First-principles data

α-Al2O3, Rh_Al, charge +2, spin 1, about C1 symmetry, nucleus: O with 3 Al at 1.90 to 2.08 Å and 1 Rh at 1.95 Å, 1.95 Å from the atom with the most spin by PBEsol on HSE06 geometries => a_iso(¹⁷O) -2.21 MHz, ¹⁷O dipolar hyperfine coupling T (A∥ = a_iso + 2T) -5.84 MHz, eQV_zz/h at the ¹⁷O nucleus -4.33 MHz, net unpaired spin inside the atomic Voronoi polyhedron 0.064 electrons
baddeleyite-type HfO2, Sc_Hf-Sc_Hf complex, charge -1, spin 1/2, about C1 symmetry, nucleus: O with 2 Sc at 2.14 to 2.17 Å and 1 Hf at 2.21 Å, with the most spin by r²SCAN on HSE06 geometries (remark: this charge is never the stable one; in a test radical the isotropic part was over 25% off the all-electron value) => a_iso(¹⁷O) -86.3 MHz, ¹⁷O dipolar hyperfine coupling T (A∥ = a_iso + 2T) -112 MHz
monoclinic ZrO2, Hf_Zr-Ti_Zr complex, charge -2, spin 1, about C1 symmetry, nucleus: O with 2 Zr at 2.11 to 2.23 Å, 1 Hf at 2.15 Å and 1 Ti at 2.25 Å, 2.25 Å from the atom with the most spin by DD-PBE0 on HSE06 geometries => a_iso(¹⁷O) 1.30 MHz, ¹⁷O dipolar hyperfine coupling T (A∥ = a_iso + 2T) -1.38 MHz, eQV_zz/h at the ¹⁷O nucleus 0.35 MHz, net unpaired spin inside the atomic Voronoi polyhedron 0.039 electrons
ordered Hf0.5Zr0.5O2 (Pc), W_Hf, polar orthorhombic phase, Hf and Zr in alternate (001) planes, charge -2, spin 1, about C1 symmetry, nucleus: O with 2 Zr at 1.99 to 2.10 Å and 1 W at 2.07 Å, 2.07 Å from the atom with the most spin by DD-PBE0 on HSE06 geometries (remark: this charge is never the stable one) => a_iso(¹⁷O) -1.85 MHz, ¹⁷O dipolar hyperfine coupling T (A∥ = a_iso + 2T) 2.99 MHz, net unpaired spin inside the atomic Voronoi polyhedron 0.086 electrons